crystal & system & method & remark & ordinary RH at 295 K (H ∥ a, low-field limit, negative if electron-like) [×10⁻¹⁰ m³/C] & normal Hall coefficient at 295 K in a weak magnetic field parallel to c (negative for n-type conduction) [×10⁻¹⁰ m³/C] & direction-averaged ordinary low-field Hall coefficient RH at 295 K (negative for electrons) [×10⁻¹⁰ m³/C] \\
\hline
CrSi2-type HfSn2 & geometry optimized at the r²SCAN level & LAK + Boltzmann transport with a constant mean free path & the same calculation in r2SCAN missed its lab check; the mean Hall coefficient's sign depends on the scattering that is assumed & 1.05 & 1.08 & 1.06 \\